Simulation summary

VAl₂W₃ (No. 123) by MACE-MPA-0 (machine-learned potential) → Hill shear modulus 63.78 GPa, aggregate Young's modulus Y (VRH) 174.8 GPa, elastic constant C11 251.1 GPa, elastic constant C12 207.6 GPa, elastic constant C13 187.1 GPa, elastic constant C33 369.7 GPa
TiNiCu₂ (No. 129) by PBEsol → calculated energy gap 0.0 eV
ordered Hf₀.₅Ti₀.₅Ru (No. 225), +2.4% biaxial strain in the (001) plane, other dimensions held by mBEEF (remark: doubtful) → mean Fermi speed 5.002 10⁵ m/s
NiCu (No. 141) by SevenNet-l3i5 (machine-learned potential) → volume 11 Å³ per atom
V₂RhC (No. 166) by PET-OMat-S (machine-learned potential) → lowest ω_opt(Γ) (< 0 if imaginary) 92.81 cm^-1
GaGeIO₆ (No. 149), on the lattice of GaPbIO6 by G0W0+BSE → binding energy of the lowest zero-momentum exciton 0.494 eV, lowest optically allowed excitonic transition energy 3.329 eV, real part of the complex refractive index at 589 nm with excitonic effects 2.248
Ga₃Al₃P₂Sb₄ (No. 156) by MACE-MPA-0 (machine-learned potential) (remark: without LO-TO splitting) → top zone-centre optical mode 397 cm^-1
MoRu₃Si₄ (No. 146) by r2SCAN (remark: without LO-TO splitting) → top zone-centre optical mode 432 cm^-1
Mg₃NBi (No. 221), at 5 GPa by r2SCAN → unit-cell parameter a 4.308 Å, density 6.144 g/cm^3, average distance from each atom to its closest neighbor 2.333 Å, min. Bi–1NN distance 3.046 Å, d_max from Bi to its first coordination shell 3.046 Å, ΔV/V_0 -5.307 %
AgCuGa₄ (No. 123) by WC → density of states N(E) averaged over approximately E_F ± 0.2 eV 0.289 states/eV per atom
Fe₄Ag₅ (No. 139) by MACE-MPA-0 (machine-learned potential) (remark: without LO-TO splitting) → top zone-centre optical mode 184 cm^-1
KBaBi (No. 216) by r2SCAN → lowest ω_opt(Γ) (< 0 if imaginary) 80.41 cm^-1, lattice thermal conductivity (κ_xx + κ_yy + κ_zz)/3 at 300 K 2.830 W m-1 K-1, isotropic average of the lattice thermal conductivity tensor at 300 K in the absence of isotopic disorder 2.835 W m-1 K-1
ordered AlAs₀.₅P₀.₅ (No. 160) by PBEsol (remark: without LO-TO splitting) → top zone-centre optical mode 439 cm^-1
Mg₂YPt₂ (No. 139) by optB88-vdW → density of states N(E) averaged over approximately E_F ± 0.2 eV 0.489 states/eV per atom
ordered Zn₀.₅Cd₀.₅AlI₄ (No. 1) by optB88-vdW (remark: doubtful: it includes the strain energy of another functional's geometry) → ΔH_f -0.9 eV per atom
Y3Ni2O6 (I4/mmm) by HSE06 (remark: doubtful: it includes the strain energy of another functional's geometry) → ΔH_f -2.7 eV per atom